β-Ga2O3, vanadium replacing Ga, charge state +2, on the octahedral gallium site / HSE06 (partly with r2SCAN force constants) + T-matrix (remark: not checked against measurements; the defect's scattering is probably a little low; a charged defect's resonance can depend on the cell's size; the change in the bonds probably reaches beyond the atoms calculated) / lowest resonant phonon-scattering frequency (sharp or broad, from the scattering phase shifts): 2.9 THz